optB88-vdW//rev-vdW-DF2 gives Ru(chd)(CO)3 adsorbed on Ru(10-15) precovered with 5.9 NH per nm² (1.69 nm² cell, chd: 1,3-cyclohexadiene) (remark: the same calculation in rev-vdW-DF2 missed its lab check on clean surfaces; the layer rearranges into a higher form than its reference, and a lower one may exist; an adsorbed state may be short-lived; it may split as it lands; the search may have missed a lower arrangement of the layer; it binds differently on the clean surface) a weakening of adsorption relative to the clean surface (positive if weaker) of 1.53 eV. PBEsol on HSE06 geometries gives an Ir-for-Sn substitution (Ir(Sn)) in rutile tin dioxide (P4₂/mnm) (charge +1, spin 1, about D2h symmetry, nucleus: Sn with 6 O at 2.05 to 2.09 Å, 3.21 Å from the atom with the most spin, mean of 2 alike) a Voronoi spin population of the atom of -0.002 electrons. binary-encounter-Bethe (BEB) theory on G0W0 levels//ωB97X-D3(BJ) gives gaseous InFI2 (name: fluorodiiodoindium) (remark: this method missed its lab check) a peak total electron-impact ionisation cross-section of 15.0 Å². LAK on r²SCAN geometries predicts that an O atom (bonded to 3 Ga; 2.88 Å from the defect) (the higher in coupling of 2 such) at an O vacancy holding one H (charge -1; as H on metal; the missing O was bonded to 3 Ga; nearest metals Ga at 1.6 Å, Ga at 1.9 Å, Ga at 2.1 Å, Ga at 3.2 Å and Ga at 3.4 Å) in a-Ga₂O₃ (remark: such values missed their lab check; a learned potential made the glass; metals trap two of the electrons) has a ¹⁷O quadrupolar coupling constant C_Q of 5.45 MHz. DFT (r2SCAN) predicts that an O atom (neighbours Zn at 1.89 Å (which has 4 O), In at 2.20 Å (3 O), In at 2.21 Å (6 O), In at 2.25 Å (6 O); 3.64 Å from the defect) at an O vacancy holding one H (charge 0; as H on metal; the missing O was bonded to 2 In and 1 Zn; nearest metals Zn at 1.9 Å, In at 1.9 Å, In at 2.9 Å, In at 2.9 Å and Ga at 3.2 Å) in amorphous In-Ga-Zn oxide (In:Ga:Zn = 4:2:3) (remark: not checked against measurements; a learned potential made the glass; this form is never the stable one in HSE06) has a ¹⁷O Fermi contact term of -50.2 MHz, a ¹⁷O hyperfine principal value (smallest in magnitude) of -34.9 MHz, an intermediate-magnitude principal value of the ¹⁷O hyperfine tensor of -35.0 MHz and a ¹⁷O hyperfine coupling Azz (largest-magnitude principal value) of -80.6 MHz. DFT (LDA) predicts that Ca/W-codoped Hf₀.₅Zr₀.₅O₂ in the antipolar Pbca phase, 3.12 cation% Ca and 3.12 cation% W (fully relaxed Hf₁₅Zr₁₅CaWO₆₄ supercell, one special quasi-random structure) (remark: not checked against measurements) has an energy difference from the polar Pca2_1 phase, E − E(Pca2_1) of -17.1 meV per formula unit. HSE06 + transition-state theory with a kT/h prefactor predicts that unsaturated Si bond on an Si atom bonded to one Ge, one O and one Si near the interface of HfO₂/SiO₂ on Si₀.₅Ge₀.₅(001) with the in-plane lattice constant of Si (0.4 Å into the Si0.5Ge0.5 from interface 4, the lower (001) face of Si0.5Ge0.5 against SiO2, total charge 0, reaction: Si• + H2O → Si-OH + H) (remark: one path at one site in one model; the released atom ends up bonded, not free; not checked against measurements) has a log10(k_rev/s⁻¹) with zero-point energy correction at 125 °C of -5.9 and a log10(k_rev/s⁻¹) with zero-point energy correction at 400 °C of 2.0. optB88-vdW on rev-vdW-DF2 geometries gives an ordered monolayer of the thiol C7H8S (R-SH → RS* + ½ H2, R = benzyl) on (111) face of bare platinum (Γ = 3.75 molecules nm⁻², 1/cell) (remark: not checked against measurements) a monolayer formation energy per molecule from the uncoated substrate and the vapor (negative values favorable) of -2.03 eV. DFT (r2SCAN) predicts that an O atom (bonded to 2 In and 1 Zn; 3.89 Å from the defect) at an O vacancy holding two H (charge +2; as one H on metal and a hydroxyl; the missing O was bonded to 3 In and 1 Zn; nearest metals In at 2.1 Å, In at 2.2 Å, Zn at 2.7 Å, In at 2.7 Å and Zn at 2.9 Å) in amorphous In-Ga-Zn oxide (In:Ga:Zn = 3:1:1) (remark: not checked against measurements; a learned potential made the glass; without the cell's charged background, about 0.2 eV higher per unit of positive charge; with the core hole its sign may differ) has an initial-state ΔBE(O 1s) vs. the O mean in the defect-free film of 0.60 eV and an initial-state O 1s core-level binding energy shift relative to the same atom in the defect-free structure of 0.27 eV. binary-encounter-Bethe (BEB) theory on G0W0 levels//ωB97X-D3(BJ) predicts that gaseous MoH(CO)5 (name: pentacarbonylhydridomolybdenum) (remark: not checked against measurements) has a peak total electron-impact ionisation cross-section of 21.1 Å² and an electron impact energy at maximum σ_ion of 86 eV. hybrid DFT (HSE06) gives a vacancy–H defect pair (V(Zn)–Hᵢ) in B4 zinc oxide (spin magnetic moments of 2 and 1 μB in charge states +1 and 0, respectively) (remark: the carrier changes its orbital on the way; from an extrapolated curve; such barriers missed their lab check, and real ones can be far lower) an electron capture barrier from Marcus theory (initial charge state +1) of 0.88 eV, a hole capture barrier Eb (classical, CCD, initial charge state q = 0) of 0.07 eV and a hole capture barrier from Marcus theory (initial charge state 0) of 0.08 eV. rev-vdW-DF2 predicts that the transition state for diffusion of O into the Ru/Si-terminated CsCl-type RuSi(110) surface (9.6 O/nm² (7/cell), weakest-bound adatom, surface ↔ subsurface (≤ 2.15 Å deep), most stable site of each, rest on the surface) (remark: the layer reconstructs the surface, and other reconstructions may be lower; a whole plane shifted sideways, so it may depend on the slab's size; the saddle leads to a state with another adatom moved) has a perpendicular height of oxygen measured from the outermost atoms of the clean surface of 0.21 Å, an O–Si nearest-neighbour distance of 1.76 Å, an O–Ru nearest-neighbour distance of 2.13 Å, a distance from O to its nearest O neighbor in the adlayer of 2.33 Å and a Bader charge on O of -1.47 e. hybrid DFT (HSE06) predicts that a C–Ta defect pair (C(O)–Ta(Hf)) in o-hafnium oxide (Pca2₁) (charge 0, spin 1/2, on the O site with 3 Hf at a mean 2.10 Å, about C1 symmetry, nucleus: Hf with 6 O at 2.04 to 2.27 Å and 1 C at 2.24 Å, 2.24 Å from the atom with the most spin) (remark: this charge is never the stable one; the electron may be partly the host's own) has a Voronoi spin population of the atom of 0.005 electrons and a d contribution to the site's PAW-sphere spin magnetisation of 0.002 electrons. DFT (r2SCAN) gives a Mg–Zn defect pair (Mg(In)–Zn(In)) in cubic indium oxide (most stable geometry for each charge state) (remark: not checked against measurements) a defect relaxation volume for q = 0 of -7.9 Å^3, a (dE_f/dε_∥)_min over orientations, (001) biaxial strain, tension positive, q = 0 of 44 meV/%, a max. slope of formation energy vs. (001) biaxial tensile strain across orientational variants of the defect, charge 0 of 161 meV/%, a minimum ∂E_form/∂ε over orientations, uniaxial tension along [110] with lateral relaxation, charge state 0 of 9 meV/% and a dE_f/dε for uniaxial stress ∥ [110] (ε > 0 in tension, q = 0, max. over orientations) of 83 meV/%. harmonic transition-state theory on optB88-vdW//rev-vdW-DF2 predicts that the bond-breaking step that turns adsorbed HCN into adsorbed CN plus hydrogen adatom on Al/Ru-terminated RuAl(110) (remark: the same calculation in rev-vdW-DF2 missed its lab check on barriers) has a log10(k1/s⁻¹), forward step, T = 200 °C of 4.3, a log10(k1/s⁻¹), forward step, T = 300 °C of 6.0, a log10(k1/s⁻¹), forward step, T = 400 °C of 7.2, a log10 of the backward rate constant in site⁻¹ s⁻¹ at 300 °C and unit coverages of 6.1 and a log10 of the reactive uptake coefficient per gas-surface collision at T = 300 °C of 0.0. r²SCAN on r²SCAN+rVV10 geometries gives 2H-WSe2 (P63/mmc) with Si on 2.08% of the Se sites (6.7×10²⁰ cm⁻³) (bulk layered crystal, periodic array of neutral dopants, at the undoped r2SCAN+rVV10 lattice, no spin-orbit coupling) (remark: not checked against measurements) a change in VBM energy due to doping, with the host atom cores as reference of -0.070 eV, a spectral weight retained by the valence band edge of 87 %, a Si share of the VB edge of 1.8 %, a ΔE_CBM (doped minus undoped, host cores aligned) of 0.017 eV, a spectral weight retained by the conduction band edge of 96 % and a Si-projected weight of the conduction-band edge of 0.1 %. harmonic transition-state theory on r²SCAN+rVV10//rev-vdW-DF2 predicts that the reaction CH3CH2CH2CH2* → CH3CH2CH2CH* + H* on Si/Ti-terminated C54-TiSi2(131) (axes a < b < c) (remark: the same calculation in rev-vdW-DF2 missed its lab check on barriers) has a log10(k1/s⁻¹), forward step, T = 200 °C of 5.5, a log10(k1/s⁻¹), forward step, T = 300 °C of 6.9, a log10(k1/s⁻¹), forward step, T = 400 °C of 7.8 and a log10 of the backward rate constant in site⁻¹ s⁻¹ at 300 °C and unit coverages of 5.5. DFT (r2SCAN) gives a Zn atom (bonded to 4 O; 3.78 Å from the defect) at interstitial H (charge -1; as H on metal; nearest metals Ga at 1.6 Å, Ga at 1.8 Å, Ga at 2.8 Å, In at 3.0 Å and Ga at 3.2 Å) in amorphous In-Ga-Zn oxide (In:Ga:Zn = 1:2:1) (remark: not checked against measurements; a learned potential made the glass; usually not the lowest form at this charge; without the cell's charged background, about 0.2 eV higher per unit of positive charge; with the core hole its sign may differ) an initial-state ΔBE(Zn 1s) vs. the Zn mean in the defect-free film of 0.03 eV and an initial-state Zn 1s core-level binding energy shift relative to the same atom in the defect-free structure of 0.01 eV. HSE06 on r²SCAN geometries gives an O atom (bonded to 1 In and 3 Zn; 3.57 Å from the defect) at an O vacancy (charge +2; the missing O was bonded to 2 In and 2 Zn; nearest metals Zn at 1.9 Å, In at 1.9 Å, Zn at 2.0 Å, In at 2.5 Å and Zn at 3.0 Å) in amorphous ternary oxide containing indium and zinc in a mole ratio of 1 to 2 (remark: such values missed their lab check; a learned potential made the glass) a ¹⁷O quadrupolar coupling constant C_Q of -2.05 MHz. RPBE at r²SCAN's lattice gives a P–Ti defect pair (P(Si)–Ti(Hf)) in zircon-type hafnium silicate (charge 0, C2v symmetry, local vibrational mode: the highest of 2) (remark: its lab check passed, but had no case like this; may lie within the host's longitudinal optical band) a harmonic wavenumber of 1126 cm⁻¹. r²SCAN with a full core hole gives an O atom (neighbours Zn at 1.95 Å (which has 4 O), In at 2.12 Å (6 O), In at 2.14 Å (5 O), In at 2.29 Å (6 O)) in amorphous In-Ga-Zn oxide (In:Ga:Zn = 1:1:2) (defect-free, quenched sample 7, 1 eV broadening, energy scale calibrated to ZnO's measured peak) (remark: such values missed their lab check; a learned potential made the glass) an O K-edge onset energy (σ = 0.25 Mb) of 531.51 eV, an O K-edge XAS centroid (528–548 eV) of 538.53 eV, an energy of the 1st of 3 peaks in the oxygen K-edge X-ray absorption spectrum of 533.1 eV, an O K-edge XAS peak position (peak 2 of 3) of 536.3 eV and a photon energy at the 3rd of 3 O K-edge absorption maxima of 540.6 eV. r²SCAN-D4//ωB97X-D3(BJ) predicts that the gas-phase dissociative electron attachment e⁻ + Cu(OH)(iPr-amd) → Cu(OH)⁻ + iPr-amd (iPr-amd: N,N'-diisopropylacetamidinato) (remark: not checked against measurements) has a minimum energy thermochemically required for the reaction at 0 K of 1.91 eV. PBE0-D3(BJ)//ωB97X-D3(BJ) gives the gas-phase ligand exchange VCl4 + Al(C2H5)3 → V(C2H5)Cl3 + Al(C2H5)2Cl (remark: not checked against measurements; part of the path wasn't followed, so the barrier may be higher) a transition-state enthalpy at 298 K (relative to the separated reactants, doublet path) of -24.9 kJ/mol. r²SCAN on r²SCAN+rVV10 geometries predicts that a surface O atom (bonded to H and 3 Ta; 2.6 Å below the adsorbate-free surface's top heavy atom) beside the adsorbed product of the step O-H* + O-Ta(NtBu)(NEt2)2* → (O)2Ta(NtBu)(NEt2)* + HNEt2 (earlier: Ta(NtBu)(NEt2)3 binds at O-H and loses NEt2 as HNEt2) on amorphous Ta₂O₅ with 4.7 OH groups/nm² (surface coverage 0.79 nm⁻²) (remark: one small patch, and a learned potential made the glass; the surface is metastable, as it has a lower form; the product may have lower forms) has an O Bader charge (ground state) of -1.29 e and a Bader charge of O with the core hole (hole charge included) of -0.84 e.